Calculated properties

| compound | space group | case | theory | remark | substitution energy [eV] |
|---|---|---|---|---|---|
| Sn₄Si₄C₃Ge₅ | P1 | gallium substitutional on silicon (Ga_Si) (site 1 of 4), sublattice concentration 1/8 | r²SCAN+SOC | doubtful: it includes the strain energy of another functional's geometry | -0.44 |
| HP-clinoenstatite MgSiO₃ | - | boron substitutional on silicon (B_Si), sublattice concentration 1/8 | SOGGA | doubtful: it includes the strain energy of another functional's geometry | 3.73 |
| LuPdAs | P31m | Au substituting for Pd, 1 in 9 | PBEsol | - | 1.06 |
| chalcopyrite AgAlTe₂ | - | indium substitutional on silver (In_Ag), sublattice concentration 1/8 | r²SCAN+rVV10 | doubtful: it includes the strain energy of another functional's geometry | 1.32 |
| In2Ga2SSe3 | P3m1 | Mn substituting for In (next to 1 In and 3 S), 1 in 8 | rev-vdW-DF2 | doubtful | 0.91 |
| Al₈C₃N₄ | R3̄m | selenium substitutional on carbon (Se_C) (4-fold site), sublattice concentration 1/12 | optB86b-vdW | doubtful: it includes the strain energy of another functional's geometry | 1.26 |
| Hf2GaC | R3m | Sn substituting for Ga, 1 in 7 | BEEF-vdW | doubtful | -0.09 |
| Ta₄MoS₃Se₇ | Cm | nitrogen substitutional on sulfur (N_S) (site 1 of 3), sublattice concentration 1/9 | r²SCAN+D3(BJ) | - | 1.63 |
| ordered Sn₀.₀₆₂₅Ge₀.₇₅Si₀.₁₈₇₅ | Pm | phosphorus substitutional on germanium (P_Ge) (site 12 of 12), sublattice concentration 1/24 | PET-OMat-S (machine-learned potential) | - | -0.21 |
| YHf₂N₃ | C2/m | carbon substitutional on nitrogen (C_N) (site 1 of 2), sublattice concentration 1/15 | BEEF-vdW | doubtful: it includes the strain energy of another functional's geometry | 1.36 |
| ScTaCr₄ | F4̄3m | hafnium substitutional on scandium (Hf_Sc), sublattice concentration 1/4 | mBEEF | - | -0.76 |
| 1T-HfTe₂ | P3̄m1 | aluminum substitutional on hafnium (Al_Hf), sublattice concentration 1/9 | r2SCAN | doubtful: it includes the strain energy of another functional's geometry | 2.21 |
| KIBr2 | R-3m | Cl substituting for Br, 1 in 14 | LDA | doubtful: it includes the strain energy of another functional's geometry | -0.23 |
| Hf₄ZrC₄N | R3m | tin substitutional on zirconium (Sn_Zr), sublattice concentration 1/4 | PBEsol | - | 5.72 |
| La3Cu2Al3 | P21/m | Ni substituting for Cu, 1 in 8 | PBEsol | - | -0.27 |
| Pt₇Cu | Fm3̄m | indium substitutional on copper (In_Cu), sublattice concentration 1/4 | r²SCAN+SOC | doubtful: it includes the strain energy of another functional's geometry | -1.13 |
| Sc₂Pd | Fd3̄m | magnesium substitutional on scandium (Mg_Sc) (14-fold site), sublattice concentration 1/16 | SevenNet-0+D3(BJ) (machine-learned potential) | - | 0.29 |
| La₄Ga₂Al | R3̄m | thallium substitutional on gallium (Tl_Ga), sublattice concentration 1/8 | r²SCAN+rVV10 | - | 0.24 |
| tetragonal PbTiO₃ | - | rhenium substitutional on lead (Re_Pb), sublattice concentration 1/8 | optB88-vdW | doubtful: it includes the strain energy of another functional's geometry | 4.14 |
| ZrNb₃Al₂C₂ | P3m1 | phosphorus substitutional on carbon (P_C) (next to 3 Nb and 3 Zr), sublattice concentration 1/8 | PET-OMat-S (machine-learned potential) | - | 1.02 |
| GaAlSb2 | C222 | Se substituting for Sb, 1 in 16 | LDA | doubtful: it includes the strain energy of another functional's geometry | -0.37 |
| Ba₃Hf₂InO₉ | P3̄m1 | strontium substitutional on barium (Sr_Ba) (site 1 of 2), sublattice concentration 1/6 | PBEsol | - | 0.19 |
| RbKAgP | Amm2 | sodium substitutional on rubidium (Na_Rb), sublattice concentration 1/8 | BLYP | doubtful: it includes the strain energy of another functional's geometry | 0.05 |
| CaGeO3 wollastonite | P-1 | Si substituting for Ge (site 2 of 3), 1 in 6 | MACE-MPA-0 (machine-learned potential) | - | -3.47 |